DFT results

Q: What does r2SCAN-D4//ωB97X-D3(BJ) give for the gas-phase dissociative electron attachment e⁻ + Nb(NtBu)(NEt2)2 → Nb(NtBu)(NEt2)⁻ + NEt2 (remark: not checked against measurements; a ground state's spin is unsure)?
A: The thermodynamic energy threshold E<sub>thr</sub> at 0 K is 3.07 eV.

Q: What does detailed balance with unit sticking on r2SCAN+rVV10//rev-vdW-DF2 give for CH<sub>2</sub>CO adsorbed on Si-terminated IrSi(011) (axes b < a < c) (remark: the same calculation in rev-vdW-DF2 missed its lab check on binding energies)?
A: The log10(k<sub>des</sub>/s⁻¹) at 200 °C is -6.8, the log10(k<sub>des</sub>/s⁻¹) at 300 °C is -2.4 and the log10(k<sub>des</sub>/s⁻¹) at 400 °C is 0.6.

Task: estimate the HSE06 (partly with r2SCAN force constants) + T-matrix and Boltzmann transport result for a substitutional arsenic impurity at the germanium site (As<sub>Ge</sub>) in rutile germanium dioxide (q = +1, defect density 1×10²⁰ cm⁻³, RTA at 300 K, without phonon-carrier scattering) (remark: the same calculation in r2SCAN missed its lab check on dopants that give free carriers; the defect's scattering is probably a little low; the change in the bonds probably reaches beyond the atoms calculated).
Answer: frequency up to which the spectral thermal conductivity integrates to 50% of κ<sub>lat</sub> 4.0 THz and phonon mean free path ℓ at which the normalised accumulated κ is 50% 72 nm

Task: estimate the RPBE//rev-vdW-DF2 result for the reaction Ti(NH2)(HI)* → Ti(NH2)* + HI* on N/Ti-terminated TiN(100) (remark: this method puts whole depositions too far uphill).
Answer: reaction energy at infinite separation of the adsorbed species 0.67 eV

Q: What does r2SCAN+rVV10 on rescaled rev-vdW-DF2 geometries give for substitutional O at the Cu site 1.0 Å below the Al-terminated θ-CuAl<sub>2</sub>(001) surface (oxygen relaxes away from the ideal site) (remark: the same calculation in rev-vdW-DF2 missed its lab check on pure metals; reference state: metastable, as the impurity lies lower away from the site)?
A: The segregation energy E<sub>seg</sub> with respect to the same type of site at a depth of 3.5 Å (negative if this site is favoured) is -1.40 eV.

Task: estimate the RPBE on rescaled r2SCAN geometries result for an isolated [100] wire in vacuum, 0.57 nm in diameter, of cubic ruthenium monosilicide in Pm-3m (6 atoms per unit cell, composition Ru<sub>3</sub>Si<sub>3</sub>, T = 300 K, transport along the wire axis) (remark: not checked against measurements).
Answer: ballistic conductance at E − E<sub>F</sub> = -0.2 eV 1.52 G₀, ballistic conductance at E − E<sub>F</sub> = -0.1 eV 1.77 G₀, ballistic conductance at E − E<sub>F</sub> = +0.1 eV 3.08 G₀ and ballistic conductance at E − E<sub>F</sub> = +0.2 eV 4.28 G₀

Q: What does r²SCAN give for an O atom (bonded to 2 In and 2 Zn; to 2 In and 1 Zn without the defect; 3.02 Å from the defect) at interstitial H (charge +1; as a hydroxyl; nearest metals Zn at 2.5 Å, Zn at 2.5 Å, Zn at 2.5 Å, In at 2.6 Å and In at 2.7 Å) in amorphous In-Ga-Zn-O (In:Ga:Zn = 2:1:2) (remark: such values missed their lab check; a learned potential made the glass; the structure isn't a minimum in HSE06)?
A: The nuclear quadrupole coupling constant C_Q of ¹⁷O is -2.80 MHz and the η (EFG) is 0.66.

Q: What does r²SCAN give for Ge-doped Si (Fd-3m, 3.12 at.% substitutional Ge, 1.5×10²¹ cm⁻³) (neutral dopants in a periodic supercell, undoped r2SCAN lattice parameters, without SOC) (remark: not checked against measurements)?
A: The change in VBM energy due to doping, with the host atom cores as reference is 0.017 eV, the Bloch spectral weight of the VB edge is 99 %, the Ge contribution to the valence band maximum is 4.9 %, the CBM shift upon doping, with host-core alignment is 0.007 eV, the CBM spectral weight is 99 % and the Ge contribution to the conduction band minimum is 4.0 %.

Task: estimate the DD-RSH-CAM result for carbon at an interstitial site (C<sub>i</sub>) in anatase (titanium dioxide) (remark: this charge state isn't settled).
Answer: d<sub>NN</sub>(C–O) at q = +4 1.26 Å, d<sub>NN</sub>(C–O) at q = +3 1.26 Å and d<sub>NN</sub>(C–O) at q = 0 1.20 Å

Q: What does r2SCAN+rVV10 give for a gain peak (mostly the O-H stretch of weakly hydrogen-bonded OH bonded to Si; the lower in wavenumber of 2 such) in the infrared difference spectrum (after less before, reacting groups only, field normal to the surface, 20 cm-1 line width) of the step O-H* + Si(nPr)Cl3 → O-Si(nPr)Cl2* + HCl on hydroxylated (101) face of α-cristobalite SiO<sub>2</sub> with 4.9 OH nm⁻² present as single silanols (in-plane cell area of 1.6 nm²) (remark: not checked against measurements; the product may have lower forms)?
A: The ΔI<sub>IR</sub> gained per cell (equal-height single line) is 84 km/mol.

Task: estimate the r2SCAN+rVV10 result for a free-standing rock-salt (Fm-3m) GaN(100) slab with 5 cation layers (clean surface) (remark: not checked against measurements).
Answer: mean effective coordination number CN_eff for cation plane 1 from the top surface and its counterpart from the bottom surface 5.0, mean effective coordination number CN_eff for cation plane 2 from the top surface and its counterpart from the bottom surface 6.0 and mean effective coordination number CN_eff for cation plane 3 from the top surface and its counterpart from the bottom surface 6.0

Q: What does PBEsol (partly with r2SCAN force constants) + T-matrix and Boltzmann transport give for V on Ge's site in diamond-cubic Ge in Fd-3m (charge -1, 2 unpaired electrons, no free-carrier scattering, 1e20 defects/cm³) (remark: the same calculation in r2SCAN missed its lab check on dopants that give free carriers; leaves out scattering by the defect's spin or reorientation; from a small supercell, whose images affect the defect strongly; the host's gap nearly or wholly closes in this functional)?
A: The lattice thermal conductivity at room temperature with a boundary scattering length of 20 nm is 5.67 W m⁻¹ K⁻¹, the lattice thermal conductivity at room temperature with a boundary scattering length of 100 nm is 10.3 W m⁻¹ K⁻¹ and the lattice thermal conductivity at room temperature with a boundary scattering length of 1000 nm is 16.8 W m⁻¹ K⁻¹.

Task: estimate the ωB97M(2)//PBE0-D3(BJ) result for the gas-phase reaction ZnCl(NiPr2) → ZnCl(NHiPr) + propene (remark: not checked against measurements).
Answer: reaction enthalpy at 298 K 81.2 kJ/mol

Task: estimate the r2SCAN-D4//ωB97X-D3(BJ) result for the gas-phase dissociative electron attachment e⁻ + Mo(NtBu)Br → Mo(NtBu) + Br⁻ (remark: not checked against measurements; a ground state's spin is unsure).
Answer: thermodynamic energy threshold E<sub>thr</sub> at 0 K 1.54 eV

Task: estimate the ωB97X-D3(BJ) result for the transition state of the gas-phase oxidative addition Rh(MeCp) + NH3 → RhH(MeCp)(NH2) (reaction path with spin multiplicity 3).
Answer: N-H distance (breaking bond) 1.55 Å, Mayer bond order of the breaking N–H bond 0.40, interatomic distance R(Rh-N) of the incipient bond 2.00 Å, MBO(Rh···N) for the bond being formed 0.65, interatomic distance R(Rh-H) of the incipient bond 1.60 Å and MBO(Rh···H) for the bond being formed 0.59

Task: estimate the RPBE//r2SCAN+rVV10 result for the etch step (*N)2(*NH)Si(NH2) + HF(g) → (*N)2SiF(NH2)···*NH2 (HF adding across the Si-N back bond (to *NH), with a neighbouring group of the surface as the proton's relay) on β-Si3N4(0001) with 6.0 NH2 and 6.0 NH per nm² (1.50 nm² cell) (remark: r2SCAN+rVV10 missed its lab check on barriers).
Answer: energy barrier from the adsorbed state 1.66 eV, transition-state energy vs. reactants at infinite separation 1.16 eV and E<sub>a</sub>,rev 0.30 eV